Calculated properties

crystal  symmetry  case  method  mean atomic volume [A^3/atom]
Ga2PSb  P-4m2  +1.2% biaxial strain in the (001) plane  PBE  25.5
trigonal GeSSe  No. 156  -  r²SCAN+rVV10  21.4